Simulation summary

[PET-OMAD-S (machine-learned potential)] Zr2Ir2SnAl in P-6m2: isotropic shear modulus μ (Hill approximation) = 37.49 GPa, Hill-averaged Young's modulus = 104.4 GPa, elastic constant C11 = 270.7 GPa, elastic constant C12 = 171.8 GPa, elastic constant C13 = 122.8 GPa, elastic constant C33 = 165.4 GPa
[PET-MAD-S 1.6 (machine-learned potential)] tetragonal Ca2MgAg4Al3 in No. 115, on the lattice of Ca2MgAg4Ga3: isotropic shear modulus μ (Hill approximation) = 15.38 GPa, Hill-averaged Young's modulus = 42.69 GPa, elastic constant C11 = 64.77 GPa, elastic constant C12 = 59.98 GPa, elastic constant C13 = 60.14 GPa, elastic constant C33 = 87.93 GPa
[MACE-MPA-0 (machine-learned potential)] monoclinic V4Cu5O12 in No. 15: isotropic shear modulus μ (Hill approximation) = 35.71 GPa, Hill-averaged Young's modulus = 98.51 GPa, ν (Hill average) = 0.379, longitudinal acoustic velocity (polycrystalline average) = 5.961 km s⁻¹, v_t (polycrystal) = 2.630 km s⁻¹, elastic Debye temperature θ_D = 398.3 K
[r2SCAN] orthorhombic VSe in No. 63: isotropic shear modulus μ (Hill approximation) = 51.71 GPa, Hill-averaged Young's modulus = 129.0 GPa, highest spin moment of any atom = 2.481 μ_B, ν (Hill average) = 0.248, longitudinal acoustic velocity (polycrystalline average) = 5.137 km s⁻¹, v_t (polycrystal) = 2.975 km s⁻¹
[EAM (force field)] rhombohedral Ti2Co3Cu2 in No. 160: isotropic shear modulus μ (Hill approximation) = 40.70 GPa, Hill-averaged Young's modulus = 109.9 GPa, elastic constant C11 = 190.3 GPa, elastic constant C12 = 86.79 GPa, elastic constant C13 = 78.90 GPa, elastic constant C33 = 233.1 GPa
[PBEsol] ZnSiO3 in R3c: isotropic shear modulus μ (Hill approximation) = 146.0 GPa, Hill-averaged Young's modulus = 366.5 GPa, elastic constant C11 = 512.4 GPa, elastic constant C12 = 191.6 GPa, elastic constant C13 = 124.4 GPa, elastic constant C33 = 381.9 GPa
[PET-MAD-S 1.6 (machine-learned potential)] cubic Nb6AlPb in No. 200: isotropic shear modulus μ (Hill approximation) = 61.78 GPa, Hill-averaged Young's modulus = 160.9 GPa, elastic constant C11 = 227.6 GPa, elastic constant C12 = 89.29 GPa, elastic constant C44 = 57.30 GPa, ν (Hill average) = 0.302
[SevenNet-0 (machine-learned potential)] La2SbSe in Imma: isotropic shear modulus μ (Hill approximation) = 20.47 GPa, Hill-averaged Young's modulus = 54.94 GPa, maximum zone-centre vibrational frequency of the computational cell = 141.4 cm⁻¹, energy relative to the ordered P4/mmm structure = -18.77 meV atom⁻¹, ν (Hill average) = 0.342, longitudinal acoustic velocity (polycrystalline average) = 3.701 km s⁻¹
[PET-OMat-S (machine-learned potential)] Zr2NbB6 in R-3m: isotropic shear modulus μ (Hill approximation) = 221.0 GPa, Hill-averaged Young's modulus = 510.6 GPa, elastic constant C11 = 556.6 GPa, elastic constant C12 = 57.23 GPa, elastic constant C13 = 147.7 GPa, elastic constant C33 = 408.1 GPa
[MACE-MPA-0 (machine-learned potential)] rhombohedral ordered Sn0.1Ge0.3Si0.6 in No. 160: isotropic shear modulus μ (Hill approximation) = 38.23 GPa, Hill-averaged Young's modulus = 97.86 GPa, elastic constant C11 = 128.2 GPa, elastic constant C12 = 45.75 GPa, elastic constant C13 = 42.35 GPa, elastic constant C33 = 150.1 GPa
[SevenNet-0 (machine-learned potential)] cubic TaNi7 in No. 225: isotropic shear modulus μ (Hill approximation) = 59.14 GPa, Hill-averaged Young's modulus = 162.2 GPa, elastic constant C11 = 252.6 GPa, elastic constant C12 = 189.5 GPa, elastic constant C44 = 89.99 GPa, ν (Hill average) = 0.372
[PET-OMat-S (machine-learned potential)] CuAlS2 in P42/m: isotropic shear modulus μ (Hill approximation) = 6.05 GPa, Hill-averaged Young's modulus = 14.91 GPa, elastic constant C11 = 15.43 GPa, elastic constant C12 = 0.18 GPa, elastic constant C13 = 1.86 GPa, elastic constant C33 = 63.13 GPa